- AgCuCl₆ [P312, trigonal]: PBEsol lowest optical phonon at the zone centre (negative if imaginary) 72.35 cm⁻¹
- CaC₂N₂Se₂ [C2/c, monoclinic], +3.6% uniaxial strain along [010], other dimensions held: HSE06 lowest optical phonon at the zone centre (negative if imaginary) 43.26 cm⁻¹
- Pd2AgSb [Fm-3m]: GAM lowest optical phonon at the zone centre (negative if imaginary) 121.5 cm⁻¹
- Ge₂STe₃ [Cm, monoclinic], on the lattice of Si2STe3: rVV10 lowest optical phonon at the zone centre (negative if imaginary) 46.80 cm⁻¹
- Sr₂TeI₂ [R3̄m, rhombohedral]: optB88-vdW lowest optical phonon at the zone centre (negative if imaginary) 44.88 cm⁻¹
- In2BP3 [I-4m2]: PBEsol lowest optical phonon at the zone centre (negative if imaginary) 51.71 cm⁻¹
- HfAl₅ [Cmmm, orthorhombic], +2% uniaxial strain along [001]: HSE06 lowest optical phonon at the zone centre (negative if imaginary) 154.9 cm⁻¹
- CdHgZn2S4 [I-4]: PET-OMAD-S (machine-learned potential) lowest optical phonon at the zone centre (negative if imaginary) 50.06 cm⁻¹
- Sc₃AlN₄ [I4/mmm, tetragonal], at 5 GPa: r²SCAN lowest optical phonon at the zone centre (negative if imaginary) 46.32 cm⁻¹
- BaSrIr₄Ge₄ [Cmmm, orthorhombic]: r²SCAN lowest optical phonon at the zone centre (negative if imaginary) 74.44 cm⁻¹
- MgZn₃Se₂Te₂ [P3m1, trigonal], -2.4% biaxial strain in the (0001) plane: PBEsol lowest optical phonon at the zone centre (negative if imaginary) 25.96 cm⁻¹
- B₅P₃Sb₂ [R3m, rhombohedral], +1% biaxial strain in the (0001) plane: PBEsol lowest optical phonon at the zone centre (negative if imaginary) 79.47 cm⁻¹
- Ga₄Al₂N₃As₃ [P4̄m2, tetragonal]: PET-OMat-S (machine-learned potential) lowest optical phonon at the zone centre (negative if imaginary) 56.27 cm⁻¹
- CaAgLaGa [F-43m]: PBEsol lowest optical phonon at the zone centre (negative if imaginary) 74.00 cm⁻¹, electron-phonon coupling constant λ 0.540, electrons' mean free path at 300 K 4.324 nm
- SnPtS₂TeSe [C2/m, monoclinic], -1.2% uniaxial strain along [010]: r2SCAN+D3(BJ) lowest optical phonon at the zone centre (negative if imaginary) 69.41 cm⁻¹
- Cr₂Ni [Fmmm, orthorhombic]: AM05 lowest optical phonon at the zone centre (negative if imaginary) 90.70 cm⁻¹
- Nb4Co3Ir [I4/mmm]: HSE06 lowest optical phonon at the zone centre (negative if imaginary) -32.91 cm⁻¹
- ZrPd₂Au [I4/mmm, tetragonal], at 20 GPa: HSE06 lowest optical phonon at the zone centre (negative if imaginary) 147.8 cm⁻¹
- Mg₂Zn₃Al [R3̄m, rhombohedral], +1.6% biaxial strain in the (0001) plane: HSE06 lowest optical phonon at the zone centre (negative if imaginary) 67.29 cm⁻¹
- Hf3S3Se2Te [P3m1], +0.75% biaxial strain in the (0001) plane: r2SCAN+D3(BJ) lowest optical phonon at the zone centre (negative if imaginary) 17.49 cm⁻¹
- LaYInZn [F4̄3m, cubic]: rev-vdW-DF2 lowest optical phonon at the zone centre (negative if imaginary) 81.11 cm⁻¹
- NaAsS₂ [C2/c, monoclinic]: PET-MAD-S 1.6 (machine-learned potential) lowest optical phonon at the zone centre (negative if imaginary) 30.42 cm⁻¹
- Zn₃PtSn₈ [Pm3̄m, cubic]: HSE06 lowest optical phonon at the zone centre (negative if imaginary) 55.15 cm⁻¹
- MgLa2Y [P4mm], -0.8% biaxial strain in the (001) plane: SOGGA lowest optical phonon at the zone centre (negative if imaginary) 68.65 cm⁻¹
- Zr₂TiNb₆ [Fmmm, orthorhombic], at 3 GPa: r²SCAN lowest optical phonon at the zone centre (negative if imaginary) 95.70 cm⁻¹
- ZrCuAg [P4/nmm, tetragonal]: EAM (force field) lowest optical phonon at the zone centre (negative if imaginary) 73.98 cm⁻¹
- SrCa2Zn2 [Cmmm]: HSE06 lowest optical phonon at the zone centre (negative if imaginary) 67.74 cm⁻¹
- Hg₄Se₃Te [Cm, monoclinic]: MACE-MPA-0 (machine-learned potential) lowest optical phonon at the zone centre (negative if imaginary) 16.44 cm⁻¹
- TaNbRu₄Ir₂ [I4/mmm, tetragonal], on the lattice of TaNbRu4Ni2: r²SCAN lowest optical phonon at the zone centre (negative if imaginary) 106.2 cm⁻¹
- ZnInCd₃ [Cm, monoclinic]: PBEsol lowest optical phonon at the zone centre (negative if imaginary) 51.62 cm⁻¹
- MgSnF₆ [P312, trigonal]: vdW-DF2 lowest optical phonon at the zone centre (negative if imaginary) 124.4 cm⁻¹
- Rb₂HfBr₄I₂ [C2/m, monoclinic], -1.2% uniaxial strain along [010]: PBEsol lowest optical phonon at the zone centre (negative if imaginary) 18.83 cm⁻¹, mean electronic relative permittivity 3.767, long-wavelength refractive index (mean over directions) 1.941